DFT results

r²SCAN predicts that Zn2Pt17Mg30 (P-4m2) has a net spin moment of 0.0 μ_B/atom. r²SCAN predicts that In5Au2K3 (Ibam) has a V/N of 30 Å³ per atom. r²SCAN+U gives Mn8Ca3NaO16 (Pm) a ρ of 4.66 g/cm³, a decomposition energy (negative if stable) of 50 meV/atom and a density of states at the Fermi level of 0.11 per eV per atom. derived from HSE06, and from the study of doping limits (r²SCAN+rVV10, against HSE06's band edges) predicts that Cd2HgTe2Se (Cmc21) has a separation of the n-type and p-type Fermi-level pinning energies of 1.54 eV. r²SCAN gives Hf3Y2CaTe3 (I4/mmm) a net spin moment of 0.0 μ_B/atom. r²SCAN predicts that K2SnO2 (P212121) has a formation energy from the elements of -1.6 eV/atom. the study of doping limits (r²SCAN+rVV10, against HSE06's band edges) predicts that Ga2AuCsS4 (P2/m) has an upper limit of the Fermi level under n-type doping, measured down from the CBM of 1.92 eV. r²SCAN predicts that SnO2 (P321) has a bulk elastic modulus of 199 GPa. Measurements on SnO2 (P42/mnm) find a bulk modulus of 203 GPa (polycrystal, 293 K, adiabatic). r²SCAN gives Ti19Ge2S36 (P-3m1) (remark: the magnetic order is undecided) a largest site-resolved magnetic moment of 0.18 μ_B, a magnetization of 0.01 T and a magnitude of the spin polarization at the Fermi level of 2 %. r²SCAN gives SnGe2Si (Cmcm) a formation energy from the elements of 0.1 eV/atom. r²SCAN gives RuAc5S4 (C2/m) a V/N of 29 Å³ per atom. r²SCAN predicts that Zr4Bi4BaRb5CsO18 (P2/m) has a ρ of 5.92 g/cm³, a decomposition energy (negative if stable) of 92 meV/atom and a cohesive energy of the solid of 5.05 eV/atom.